First-principles data

r2SCAN+U run on F6LiMnV [P42nm] finished: average voltage for complete lithium deintercalation = 4.26 V
r2SCAN meta-GGA run on InPt4Rb3Tl2 [Cmmm] finished: V/N = 29 Å³ per atom
r2SCAN meta-GGA run on Al2CoMn [I4/mmm] (remark: the magnetic order is undecided) finished: magnetic moment per atom = 0.0 μB/atom
r2SCAN meta-GGA run on Co2NiSi5Sr2 [P4mm] finished: bulk modulus = 80 GPa
r2SCAN meta-GGA run on calcium pyrosulfate [P21] finished: ΔHf = -1.9 eV/atom
r2SCAN+U run on Fe2GeMnO6 [R3] finished: V/N = 10 Å³ per atom
r2SCAN meta-GGA run on Al8Mo3 [C2/m] finished: bulk modulus = 153 GPa
HSE06 hybrid DFT run on As11K3 [R3] finished: calculated bandgap energy = 1.8 eV
r2SCAN meta-GGA run on LuIr2B2 [Fddd] finished: ρ_calc = 13.54 g/cm³, cohesive energy of the solid = 6.98 eV/atom, DOS at the Fermi level = 0.36 per eV per atom
r2SCAN meta-GGA run on Ba2HfGeO6 [Fm-3m] finished: V/N = 13 Å³ per atom
r2SCAN meta-GGA run on SnSe [I41/amd] finished: calculated bandgap energy = 0.5 eV [experiment: SnSe (orthorhombic distorted rock salt): band gap 0.9 eV (300 K, indirect)]
r2SCAN meta-GGA run on AgCl4Cs3 [I-43m] finished: V/N = 34 Å³ per atom
r2SCAN+U+rVV10 run on Cl3KTi [Pnma] finished: ΔHf = -2.0 eV/atom
r2SCAN+rVV10 run on CsAl(CN2)2 [I-42d] finished: ΔHf = -0.6 eV/atom
r2SCAN meta-GGA run on MoW [Fd-3m] finished: V/N = 16 Å³ per atom
r2SCAN meta-GGA run on CNb2Pt [P63/mmc] finished: ρ_calc = 11.39 g/cm³, energy above the convex hull of competing phases = 106 meV per atom, DOS at the Fermi level = 0.75 per eV per atom
r2SCAN+rVV10 run on SnI2 [P-3m1] finished: ρ_calc = 5.07 g/cm³, energy above the convex hull of competing phases = -187 meV per atom, cohesive energy of the solid = 2.65 eV/atom [experiment: SnI2 (C2/m): cohesive energy 2.27 eV per atom (heats of formation); SnI2 (monoclinic, C2/m): density 5285 kg/m³ (298 K)]
r2SCANh run on Ba3HgTa2O9 [P-3m1] finished: calculated Eg (direct) = 4.74 eV, calculated E_gap with SO coupling = 4.38 eV, ρ_calc = 8.39 g/cm³, energy above the convex hull of competing phases = 19 meV per atom
DFT (PBE) run on cesium magnesium bromide [P63/mmc] finished: calculated bandgap energy = 4.0 eV
r2SCAN+rVV10 run on AuCsO [I4/mmm] finished: bulk modulus = 30 GPa
r2SCAN meta-GGA run on MgNiGe [F-43m] finished: ρ_calc = 5.41 g/cm³, energy above the convex hull of competing phases = 140 meV per atom, cohesive energy of the solid = 3.64 eV/atom, DOS at the Fermi level = 0.50 per eV per atom
r2SCAN+rVV10 run on TlIrS2 [P63/mmc] finished: ΔHf = -0.5 eV/atom
r2SCAN+rVV10 run on MgNa2S5Sc2 [R3m] finished: ρ_calc = 2.71 g/cm³, energy above the convex hull of competing phases = 32 meV per atom, cohesive energy of the solid = 4.72 eV/atom
r2SCAN+rVV10 run on KS5Ta [P21] finished: magnetic moment per atom = 0.0 μB/atom